Computed values

CCH2CH2C adsorbed on Ru(0001) was studied in rev-vdW-DF2 (remark: this method missed its lab check), where its E$_{f}$ (vs. CH$_{4}$(g), H$_{2}$(g)) equals 2.76 eV.
Within HSE06 (relaxed in HSE06), F_O in low-density a-InGaZnO$_{4}$ (5.53 g/cm³) (at an O site originally bonded to Zn at 1.84 Å, Zn at 1.87 Å, In at 2.11 Å, Fermi level at the conduction band minimum, against ½F2 and ½O2) (remark: a learned potential made the glass; not checked against measurements; one site in one model; may include the glass's own relaxation; the ion has left its site, so it's more like an interstitial near a neutral vacancy; the glass itself moved as HSE06 relaxed it) is found to have a formation energy at charge -1 of -0.06 eV.
Within rev-vdW-DF2, Mo(110) with adsorbed cyclo-C(CC)CHCHCHCH (remark: this method missed its lab check) is found to have an E$_{f}$ (vs. CH$_{4}$(g), H$_{2}$(g)) of 5.76 eV.